Computed values

LiZn10GaGe8Se16S12 (space group C2) / r2SCAN+rVV10 / elastic shear modulus: 23 GPa / elastic modulus: 59 GPa
InO(NO3) (space group P21/c), (100) face / r2SCAN+rVV10 / semi-local DFT electron affinity (EA): 5.48 eV / IE (semilocal DFT): 8.45 eV
Cd7GaP16 (space group P1) / r2SCANh / computed band gap: 1.32 eV
CoMnO4 (space group Pmc21) / r2SCAN+U+rVV10 / mean atomic volume: 10.2 Å³ per atom
CsNb16V9Cr12Si6Te2 (space group P-6m2) / r2SCAN / mean atomic volume: 16.1 Å³ per atom
V3Ga2N2 (space group P-6m2), (10-10) face / r2SCAN / surface energy per unit area: 1.40 J/m^2
Mg5Hg3 (space group P63/mcm) / r2SCAN / elastic shear modulus: 27 GPa / elastic modulus: 67 GPa
Ba4ZrO6 (space group R-3c) / HSE06 / computed minimum direct energy gap: 4.58 eV
GaAl3Sb3As (space group Pmn21), interstitial H / the study of a defect (r2SCAN+rVV10, against HSE06's band edges) / defect formation energy E_f (EF at midgap, most favorable chemical potentials): 1.51 eV
Hf7SnO16 (space group P1) / r2SCAN / formation enthalpy: -3.54 eV atom⁻¹
CaFe4O7 (space group P-3) / r2SCAN+U / net magnetic moment μ: 0.14 μB/atom
ThTeS (space group P-62m) / HSE06 / computed minimum direct energy gap: 0.59 eV / computed Eg^SOC: 0.26 eV
Cs6Cu3FeTa2Se4S8 (space group Fddd) / r2SCAN / elastic shear modulus: 7 GPa / elastic modulus: 19 GPa
MgHf3B8 (space group P6/mmm), (20-21) face / r2SCAN / surface energy per unit area: 2.78 J/m^2
Ta17C9N10 (space group C2/m) / r2SCAN / elastic shear modulus: 198 GPa / elastic modulus: 490 GPa
Cs4Li3MgSbTe3 (space group C2/m) / r2SCAN+rVV10 / decomposition energy ΔEd (compound minus competing phases): 20 meV atom⁻¹